Ca2CoTeO6 (space group P21/c), (010) surface, 8.4 Å film by r²SCAN+rVV10 → magnetic moment 0.4 μB per atom
CrOCl (space group Pmmn, no. 59) by HSE06 → magnetic moment 1.0 μB per atom
VScO₃ (space group R3c, no. 161) by r2SCAN → magnetic moment 0.4 μB per atom
SnNi₂U₂ (100) surface (space group P4/mbm, no. 127), 13.3 Å film by LDA → magnetic moment 0.3 μB per atom
CoLaPO (100) surface (space group P4/nmm, no. 129), 7.8 Å film by vdW-DF-C09 → magnetic moment 0.0 μB per atom
In₃ZnEu₂ (space group Cm, no. 8) by PBEsol → magnetic moment 2.3 μB per atom
CrAsTe (space group Pca2₁, no. 29) by HSE06 → magnetic moment 1.0 μB per atom
WNiCa₂O₆ (010) surface (space group P2₁/c, no. 14), 11.0 Å film by HSEsol → magnetic moment 0.2 μB per atom
Fe₂GdB₂ (100) surface (space group I4/mmm, no. 139), 5.4 Å film by r2SCAN → magnetic moment 2.0 μB per atom
MnTl₂Cl₂Br₄ (space group I4/mmm, no. 139) by PBEsol → magnetic moment 0.3 μB per atom
AlFe₂ (space group I4₁/amd, no. 141) by HSE06 → magnetic moment 1.8 μB per atom
VEuO₄, (001) slab, about 11 Å thick by HSEsol → magnetic moment 1.0 μB per atom
CoSi (100) surface (space group Pnma, no. 62), 7.9 Å film by r²SCAN+rVV10 → magnetic moment 0.5 μB per atom
Ba2HoTaO6 (space group Fm-3m) by r2SCAN → magnetic moment 0.4 μB per atom
NbFeGe₂ (space group P4/nmm, no. 129) by PBEsol → magnetic moment 0.7 μB per atom
quaternary Heusler SnCoRhMn (110) surface, 4.3 Å film by r2SCAN → magnetic moment 1.5 μB per atom